Calculated properties

AlHg2La [Fm-3m, #225]; GGA-PBEsol; theoretical energy gap: 0.00 eV
GeAs4S7 [P-3m1, #164]; HSEsol; theoretical energy gap: 0.86 eV
Pb4SiGe3 [R3m, #160]; HSE06; theoretical energy gap: 0.00 eV
Hg2PbS2Se [Cmc21, #36]; TPSSh; theoretical energy gap: 2.01 eV
ZnWO4 [P2/c]; HSEsol; theoretical energy gap: 4.38 eV
CdSr2BaTe4 [P2/m, #10]; B1WC; theoretical energy gap: 1.46 eV
La4PTe2S [P2/m, #10]; HSE06; theoretical energy gap: 0.00 eV
C8H4N2S2 [P21/c, #14], external pressure of 4 GPa; HSE06+D3(BJ); theoretical energy gap: 3.40 eV
TlSrO3 [Pm-3m, #221]; HSE06; theoretical energy gap: 0.00 eV
CoAsO4 [C2/m, #12]; PBE0; theoretical energy gap: 4.91 eV
PdCo2Se4 [P1, #1], Cm-type ordering; HSEsol; theoretical energy gap: 0.00 eV
He [Fm-3m, #225], external pressure of 4.5 GPa; HSE06+D3; theoretical energy gap: 20.88 eV
FrKNaBi [P-3m1]; HSE06; theoretical energy gap: 0.27 eV
Ta4VFe [C2/m]; GGA-PBEsol; theoretical energy gap: 0.00 eV
AuPd5 [Cmmm, #65]; GGA-PBEsol; theoretical energy gap: 0.00 eV
Cd4N2Se [Cmcm, #63]; GGA-PBEsol; theoretical energy gap: 0.00 eV